Calculated properties

α-cristobalite SiO2(101) with 4.9 Si-CH3 per nm², O atom (in CO2; bonded to C) of reacted CO2 (turned into C2H3O2 (with CH3 from the slab, on Si)), coverage 0.61 per nm² | HSE06 ΔSCF on r²SCAN+rVV10 geometries (remark: its lab check passed, but had no case like this; other products may be lower) | O 1s binding energy (referenced to the vacuum level of the adsorbate-free surface, calibrated to one measured line): 537.01 eV | O 1s relative binding energy (substrate line set to zero): 0.26 eV